Calculated properties

At the PBEsol level, intermetallic VNb2Mo5 [#139] (remark: without LO-TO splitting) shows a highest zone-center phonon frequency of 278 cm-1.
According to r2SCAN+D3(BJ), H3OCl [#160] (remark: without LO-TO splitting) has a highest zone-center phonon frequency of 2972 cm-1.